First-principles data

* NiMn$_{5}$Br$_{12}$ in C2/m: r2SCAN+U+rVV10 on-site magnetic moment m_Ni -1.64 μB
* Rb$_{3}$Na$_{2}$PuF$_{9}$ in P$\bar{3}$m1: r²SCAN on-site magnetic moment m_Pu 3.50 μB
* CrNpMoO$_{6}$ in P$\bar{3}$1c: r2SCAN+U on-site magnetic moment m_Cr 2.39 μB, on-site magnetic moment m_Np 1.48 μB, on-site magnetic moment m_Mo 1.73 μB, on-site magnetic moment m_O -0.07 μB
* C$_{11}$H$_{13}$CuNO$_{6}$ in P2$_{1}$: r2SCAN+rVV10 on-site magnetic moment m_N 0.04 μB, on-site magnetic moment m_Cu 0.68 μB
* GdScGeH in I4/mmm: r²SCAN on-site magnetic moment m_Sc -0.03 μB
* Sc$_{3}$TiCo$_{4}$ in P4/mmm: r²SCAN on-site magnetic moment m_Ti -0.54 μB
* Sr$_{4}$InGa$_{2}$ in R$\bar{3}$m: r²SCAN on-site magnetic moment m_In -0.17 μB, on-site magnetic moment m_Ga 0.33 μB
* Rb$_{4}$Mg$_{3}$MnF$_{12}$ in Im$\bar{3}$m: r2SCAN+U on-site magnetic moment m_Mn 4.27 μB
* NiIr$_{2}$Pd in R$\bar{3}$m: r²SCAN on-site magnetic moment m_Ni 0.59 μB, on-site magnetic moment m_Ir 0.05 μB, on-site magnetic moment m_Pd -0.07 μB
* TiFePt$_{3}$ in C2/c: r²SCAN on-site magnetic moment m_Ti -0.25 μB, on-site magnetic moment m_Fe 3.23 μB
* Mg$_{14}$FeBi in P$\bar{6}$m2: r²SCAN on-site magnetic moment m_Fe 3.16 μB
* ZrFe$_{4}$Si$_{2}$ in Pnnm: r²SCAN on-site magnetic moment m_Zr -0.08 μB, on-site magnetic moment m_Si -0.06 μB